DFT results

LDA gives Ni substituting for Au (9-fold site) in Sr3Mg4Au4 (Immm) (1 in 12) a density of states within about 0.4 eV of the Fermi level of 0.482 states/eV per atom.
r2SCAN+D3(BJ)+SOC gives Ta2WMo2Si3 (C2/c) a density of states within about 0.4 eV of the Fermi level of 0.464 states/eV per atom.